Formula  Space group  System  Method  Remark  Result  experiment
tetragonal SrScPt$_{2}$In  I$\bar{4}$m2  Nb$_\text{Sc}$, sublattice concentration 1/5  PET-OMat-S (machine-learned potential)  -  substitution energy E$_{sub}$ 1.76 eV  -
monoclinic La$_{4}$GeSb  P2$_{1}$/m  -  r2SCAN+SOC  -  calculated E$_{gap}$ 0.00 eV  -
trigonal PtCu$_{2}$  P$\bar{3}$m1  (10$\bar{1}$0) slab, 11.6 Å slab  DFT (LDA)  doubtful: it includes the strain energy of another functional's geometry  surface energy 2.38 J m⁻²  -
Nb5Ru6Pd  Immm  -  PET-OMat-S (machine-learned potential)  -  lowest zone-center optical phonon frequency (negative if imaginary) 72.83 cm⁻¹  -
rhombohedral CsBiSTe  R3m  -  r2SCAN+rVV10  -  conduction-band effective mass 0.19 m_0  -
V4Se3S5  Cm  -  MACE-MPA-0 (machine-learned potential)  doubtful: it includes the strain energy of another functional's geometry  ΔE$_{mix}$ vs. P$\bar{3}$m1 VSe$_{2}$ and P$\bar{3}$m1 VS$_{2}$ 0.093 meV atom⁻¹  -
orthorhombic In$_{4}$Ga$_{4}$As$_{3}$Sb$_{5}$  Pmm2  Sn$_\text{Sb}$ (site 2 of 5), sublattice concentration 1/10  DFT (LDA)  doubtful: it includes the strain energy of another functional's geometry  substitution energy E$_{sub}$ 0.44 eV  -
NaYSSe  R3m  (11-20) surface, 4.0 Å film  DFT (LDA)  -  electron affinity (EA) 2.82 eV  -
D022-TiNi$_{3}$  -  -  DFT-r2SCAN  -  ΔE$_{f}$ -0.41 eV/atom  TiNi3 (P63/mmc): formation enthalpy = -140.16 kJ/mol (298 K)
tetragonal Cr$_{2}$AgS$_{4}$  I4$_{1}$/amd  He$_\text{i}^{0}$, 28-atom supercell  DFT-PBEsol  doubtful: the cell's symmetry or starting geometry may have kept it from a lower structure  largest atomic spin magnetic moment 2.680 μ_B  -
rhombohedral BaMgAuAg  R3m  -  PET-MAD-S 1.6 (machine-learned potential)  -  lowest zone-center optical phonon frequency (negative if imaginary) 67.06 cm⁻¹  -
monoclinic Ba$_{3}$MoO$_{6}$  C2/m  Sr$_\text{Ba}$ (6-fold site), sublattice concentration 1/12  DFT-HSE06  -  calculated maximum bandgap in the neighbourhood of the Fermi energy 3.356 eV; calculated energy separation between the highest filled and lowest empty states 3.356 eV  -
trigonal Sr$_{6}$Pt$_{2}$Pd  P$\bar{3}$1m  (10$\bar{1}$1) slab, 14.1 Å slab  DFT-HSE06  -  N(E) within ~0.2 eV of E$_{F}$ 0.445 states/eV per atom  -
hexagonal MnCuGa  P$\bar{6}$m2  (11$\bar{2}$0) slab, 10.2 Å slab  HSEsol  doubtful: it includes the strain energy of another functional's geometry  surface energy 1.38 J m⁻²  -
trigonal TaPt$_{4}$Se$_{7}$Te$_{3}$  P3m1  -  r2SCAN+D3(BJ)  -  N(E) within ~0.4 eV of E$_{F}$ 0.325 states/eV per atom  -
monoclinic PtPd$_{3}$P  C2/m  -  DFT-HSE06  doubtful: it includes the strain energy of another functional's geometry  ΔE$_{f}$ -0.54 eV/atom  -
tetragonal MoWFe$_{4}$Pt$_{6}$  I4/mmm  -  PET-OMat-S (machine-learned potential)  -  S-wave velocity of the polycrystalline material 2.526 km s⁻¹; Debye temperature from elastic constants 343.9 K  -
Mn2Cr3AlS8  R-3m  -  PBEsol+DMFT  -  largest persistent d-electron local moment in the paramagnet 4.721 μ_B; highest instantaneous on-site magnetic moment of the d electrons 4.752 μ_B  -
orthorhombic Ta$_{11}$W  Cmmm  (010) slab, 20.8 Å slab  DFT-PBEsol  -  N(E) within ~0.2 eV of E$_{F}$ 1.190 states/eV per atom  -
CdCl2-type cobalt chloride  -  2D sheet, 2-layer stack  mTASK  -  VBM depth below vacuum 6.69 eV  -
cubic CuMn$_{2}$Se$_{4}$  Fd$\bar{3}$m  Se$_\text{Cu}^{0}$, 28-atom supercell  DFT-r2SCAN  -  mean radial displacement of the defect's first coordination shell (positive outward) 0.187 angstrom; maximum displacement of a host atom from its unrelaxed position 0.231 angstrom  -
tetragonal SrNi$_{2}$Si$_{2}$N  I4/mmm  (100) slab, 7.6 Å slab  DFT-HSE06  -  WF 3.31 eV  -
tetragonal PtPd$_{4}$Cu$_{4}$  I4/mmm  (100) slab, 8.0 Å slab  DFT-HSE06  -  calculated E$_{gap}$ 0.00 eV  -
monoclinic YSbS$_{3}$  P2$_{1}$/m  (010) slab, 10.1 Å slab  r2SCAN+SOC  doubtful: it includes the strain energy of another functional's geometry  surface energy 0.44 J m⁻²  -